[r2SCAN] Sc11Ti2Cu13O26 [P1], far pair: shortest Ti–Ti distance = 5.544 Å
[r2SCAN] orthorhombic Co2TiV13 [#74], middle impurity pair: shortest Ti–Ti distance = 4.078 Å